the aqueous conversion of [SnCl(OH)(H2O)2] (seesaw, singlet) to [SnCl(OH)(H2O)] (trigonal pyramidal, singlet), balanced by liquid water by PBE0-D3(BJ)/SMD//B3LYP-D4 with no outer waters (remark: not checked against measurements) -> ΔG°(25 °C) -7.1 kJ mol⁻¹
aqueous conversion of [Cd(C5H7O2)(H2O)5]⁺ (pentagonal bipyramidal, singlet, ligand bound by 2 carbonyl O) to [Cd(C5H7O2)(H2O)4]⁺ (octahedral, singlet, ligand bound by 2 carbonyl O), balanced by liquid water; ligand, in any protonation state: acetylacetonate by LC-ωPBE-D3(BJ)/SMD//B3LYP-D4 with no outer waters (remark: not checked against measurements) -> ΔG°(25 °C) -26.8 kJ mol⁻¹
aqueous conversion of [Cu(C6H4O2)(H2O)2] (distorted tetrahedral, doublet, ligand bound by 2 phenolic O) to [Cu(C6H5O2)(OH)(H2O)] (square planar, doublet, ligand bound by 1 phenolic O and 1 phenolic OH, protonated at coordinated phenolic O), balanced by liquid water; ligand, in any protonation state: catecholate by PBE0-D3(BJ)/SMD//B3LYP-D4 with no outer waters (remark: not checked against measurements; a ligand is largely a radical, so the oxidation state is only formal) -> ΔG°(25 °C) 8.3 kJ mol⁻¹
aqueous conversion of [Fe(CN)3(H2O)3] (octahedral, doublet, ligand bound by 3 C) to [Fe(CN)3(H2O)3] (octahedral, sextet, ligand bound by 3 C), ligand, in any protonation state: cyanide by r2SCAN-D4/SMD//B3LYP-D4 with no outer waters (remark: not checked against measurements) -> ΔG°(25 °C) 63.1 kJ mol⁻¹
aqueous conversion of [Co(C2H3O2)(OH)(H2O)4] (octahedral, quartet, ligand bound by 1 carboxyl O) to [Co(C2H3O2)(OH)(H2O)2] (tetrahedral, quartet, ligand bound by 1 carboxyl O), balanced by liquid water; ligand, in any protonation state: acetate by ωB97M-V/SMD//B3LYP-D4 with 12 explicit outer waters and a learned potential's vibrations (remark: not checked against measurements; unsure by about 10 kJ/mol) -> ΔG°(25 °C) 36.0 kJ mol⁻¹
the aqueous conversion of [Co(C2HO4)(H2O)5]⁺ (octahedral, quartet, ligand bound by 1 carboxyl O, protonated at carboxyl O) to [Co(C2HO4)(H2O)4]⁺ (octahedral, quartet, ligand bound by 2 carboxyl O, protonated at carboxyl O), balanced by liquid water; ligand, in any protonation state: oxalate by ωB97M-V/SMD//B3LYP-D4 with 12 explicit outer waters and a learned potential's vibrations (remark: not checked against measurements; unsure by about 10 kJ/mol) -> ΔG°(25 °C) 2.0 kJ mol⁻¹
aqueous conversion of [Cu(C2H8N2)2(H2O)2]²⁺ (octahedral, doublet, ligand bound by 4 amine N) to [Cu(C2H8N2)2(H2O)]²⁺ (square pyramidal, doublet, ligand bound by 4 amine N), balanced by liquid water; ligand, in any protonation state: ethylenediamine by PBE0-D3(BJ)/SMD//B3LYP-D4 with no outer waters (remark: not checked against measurements) -> ΔG°(25 °C) -5.4 kJ mol⁻¹
aqueous conversion of [Mn(OH)3(H2O)3] (octahedral, quintet) to [Mn(OH)3(H2O)2] (square pyramidal, quintet), equation balanced using liquid H2O by ωB97M-V/SMD//B3LYP-D4 with no outer waters (remark: not checked against measurements) -> ΔG°(25 °C) -0.7 kJ mol⁻¹